Q: What does HSE03 give for a (11-20)-cut slab of PtFeO2 (about 8 Å thick (on the ordered crystal's own axes), with Cr for the outermost Fe) (remark: doubtful: this k-mesh is coarse for a metal)?
A: The workfunction is 4.10 eV.

Q: What does MACE-MPA-0 (machine-learned potential) give for SnGeTe3 (010) (Ima2) (18.9 Å film)?
A: The surface energy is 0.10 J/m².